{"formula": "low-density amorphous InGaZnO4 (5.24 g/cm³)", "case": "Zn atom (bonded to 3 O at 1.86 to 1.88 Å), undefected host, quenched structure no. 5", "xc": "LAK on r²SCAN geometries", "remark": "such values missed their lab check; a learned potential made the glass", "zinc-67 quadrupolar coupling C_Q [MHz]": 56.9}